[r2SCAN-D4//ωB97X-D3(BJ)] gas-phase ion-pair formation e⁻ + SnMe3(NMe2) → SnMe3⁻ + NMe2⁺ (rearranged) + e⁻ (remark: not checked against measurements): Eth (thermochemical, 0 K) = 6.90 eV
[HSE06 ΔSCF on r2SCAN+rVV10 geometries] (001)-oriented monoclinic HfO2 after surface hydroxylation (7.6 × 10¹⁴ OH/cm² in bridging sites), surface Hf atom (bonded to 6 O, and to Cl of the adsorbate; 1.2 Å below the adsorbate-free surface's top heavy atom) beside the adsorbed product of the step O-H* + Si2Cl6 → O-Si(SiCl3)Cl2* + HCl (SiCl3 = trichlorosilyl), adsorbed at a surface density of 0.95 × 10¹⁴ per cm² (remark: its lab check passed, but had no case like this; the product may have lower forms; less sure for a transition metal in a compound): Hf 4f7/2 chemical shift referenced to the substrate's own Hf 4f7/2 line = 0.42 eV